Computed values

We ran RPBE//rev-vdW-DF2 on the reaction Ir(C2H4)2(acac)* → Ir(CH3C(O)CC(CH3)O)(C2H4)2* + H* on Ir(111) precovered with 6.2 CH3 per nm² (1.61 nm² cell, acac: acetylacetonate) (remark: the reactant is unbound in this method, so this means little) and found that its E_a from the adsorbed reactant is 3.92 eV.

When the step N₂H₄* + Cl* → NH₂NH* + HCl* on Mo(321) with a preadsorbed Cl coverage of 7.2 nm⁻² (lateral cell area: 1.11 nm²) is calculated with harmonic transition-state theory on optB88-vdW//rev-vdW-DF2 (remark: the same calculation in rev-vdW-DF2 missed its lab check on clean surfaces' barriers; the barrier may be too high, as the path starts above the reactants' lowest state), the log10 of the forward rate constant in s⁻¹ at 200 °C, per site at unit coverages is -3.7, the log10 of the forward rate constant in s⁻¹ at 300 °C, per site at unit coverages is -0.6, the log10 of the forward rate constant in s⁻¹ at 400 °C, per site at unit coverages is 1.6 and the log10(k_rev/s⁻¹) at 300 °C, per site at unit coverages is 9.6.

When the ligand transfer F* + Al(CH3)3 → CH3* + AlF(CH3)2, which hands CH3 to the added Zn atom (originally bonded to 5 F) on (110) ZnF₂ with one additional ZnF₂ unit (A = 1.65 nm² per surface cell) is calculated with RPBE//r²SCAN+rVV10 (remark: r2SCAN+rVV10 missed its lab check on barriers; a surface atom is also pulled from its site; no saddle was found; the barrier from the intact adsorbed state is unknown), the effective activation energy E_a,eff (largest uphill climb from any state to a later one, desorption included) is 0.57 eV.

We ran rev-vdW-DF2 on AlH(CH₃)₂* on Al-terminated RuAl(100) precovered with 14.9 Al*/nm² (lateral cell area: 1.07 nm²) (remark: this method missed its lab check on clean surfaces; the layer is metastable) and found that its adsorption energy E_ads (negative = bound) is -1.46 eV and its adsorption energy relative to that on the clean surface (positive = destabilized) is 0.53 eV.

When an O vacancy near the interface of amorphous La2O3 on amorphous SiO2 (1.2 Å into the amorphous SiO2 from interface 1, total charge 0, reaction: Si-Si + H2O → Si-OH + H-Si) is calculated with HISS (remark: one path at one site in one model; a route with other bond changes is lower; the reactants have a lower arrangement; not checked against measurements), the activation barrier in the forward direction is 1.83 eV.

When a Pt interstitial in 4H-SiC in P6₃mc, no. 186 (4H polytype, charge +1, spin 1/2, about C1 symmetry, nucleus: Si with 3 C at 1.79 to 2.03 Å and 1 Pt at 2.14 Å, 2.95 Å from the atom with the most spin) is calculated with DD-PBE0 on HSE06 geometries (remark: the isotropic part lacks core polarization), the isotropic part of the ²⁹Si hyperfine tensor is -42.4 MHz and the axial spin-dipolar term b of the ²⁹Si A-tensor (A∥ = a_iso + 2b) is -2.95 MHz.

We ran r²SCAN on Mo on the Al site in Al2 Pt1 in Fm-3m, no. 225 (chemical potentials bounded by the elemental phases or spontaneous vacancy formation, competing compounds not considered) (remark: not checked against measurements) and found that its dissolution energy of Mo from bulk Mo (Pt-rich) is 0.96 eV and its dissolution energy of Mo from bulk Mo (Al-rich) is 2.41 eV.

We ran HSE06 on r²SCAN geometries on an In atom (neighbours O at 2.01, 2.07, 2.11 and 2.44 Å; H at 1.82 Å; nearest metal Zn at 2.97 Å; 1.82 Å from the defect) at an O vacancy holding one H (charge 0; as H on metal; the missing O was bonded to 3 In; nearest metals In at 2.1 Å, In at 2.2 Å, In at 2.8 Å, In at 2.9 Å and In at 3.5 Å) in amorphous InZnO_x (In/Zn = 2/1) (remark: not checked against measurements; a learned potential made the glass; the structure isn't a minimum in HSE06; this method's Ga and In couplings were 30 to 70% too small in two measured radicals; the isotropic part lacks core polarization; this form is never the stable one in HSE06) and found that its isotropic hyperfine constant A_iso of ¹¹⁵In is 61.7 MHz, its ¹¹⁵In HFCC (smallest-magnitude principal component) is 57.2 MHz, its ¹¹⁵In HFCC (intermediate-magnitude principal component) is 57.8 MHz and its ¹¹⁵In HFCC (largest-magnitude principal component) is 70.1 MHz.